DFT results

tetragonal LiAgAl2Se4 [I-4] was studied in r2SCAN meta-GGA, where its modulus of rigidity (Hill average) equals 18.58 GPa, its E_Hill equals 49.43 GPa, its c11 equals 66.73 GPa, its c12 equals 36.69 GPa, its c13 equals 42.09 GPa and its c33 equals 61.49 GPa.

hexagonal Ti5In [P-62m] was studied in r2SCAN meta-GGA, where its ΔHf equals -0.09 eV atom⁻¹.

Within TM, monoclinic Ti2IrGe2 [C2/m] (remark: doubtful: it includes the strain energy of another functional's geometry) is found to have a ΔHf of -0.67 eV atom⁻¹.

The (101) surface of Mg5Zn4Al4 [I4/m] (7.6 Å film) was studied in DFT (PBEsol), where its computed energy band gap equals 0.00 eV.

Within HSE06 hybrid DFT, monoclinic Ca2AlF8(100) surface [C2/m] (film 4.4 angstroms in thickness) is found to have a computed energy band gap of 0.00 eV.

trigonal KFeMo2O8 [P-3] was studied in DFT (PBEsol), where its maximum local spin moment equals 3.883 μ_B.

The neutral Cu vacancy in cubic MgScNiCu [F-43m] (pure-element reservoirs, 32-atom supercell) was studied in HSE06 hybrid DFT (remark: doubtful: it includes the strain energy of another functional's geometry), where its defect formation energy equals 0.56 eV.

Within PET-OMat-S (machine-learned potential), Ta5NbC3Se6 [Cm] (remark: doubtful: it includes the strain energy of another functional's geometry) is found to have a ΔHf of -0.80 eV atom⁻¹.

Nb substituting for Fe in FeSn2 [I4/mcm] (1 in 8) was studied in PBEsol+DMFT (remark: not the ground state), where its largest local d moment surviving at long times in the paramagnet equals 1.740 μ_B and its largest unscreened (instantaneous) d-shell local moment equals 2.265 μ_B.

A neutral He interstitial defect in cubic AlF3 [Pm-3m] (calculated in a cell of 64 atoms) was studied in r2SCAN meta-GGA, where its computed widest band gap in the vicinity of the Fermi level equals 8.732 eV and its computed ε(lowest unoccupied) − ε(highest occupied) equals 8.732 eV. In the lab, undoped AlF3 (R-3c) shows a band gap of 11.0 eV (approximate value).

Ag2HgGeS3Se [Cm] was studied in MS-PBEl, where its computed widest band gap in the vicinity of the Fermi level equals 0.329 eV and its computed ε(lowest unoccupied) − ε(highest occupied) equals 0.329 eV.

Rh substituting for Si in FeSi2 [P4/mmm] (1 in 16) was studied in r2SCAN meta-GGA, where its cell parameter a equals 2.676 Å, its lattice parameter c equals 5.178 Å, its mean dopant–neighbour distance over the 5 closest atoms equals 2.495 Å and its relative change in volume per atom equals 1.039 %.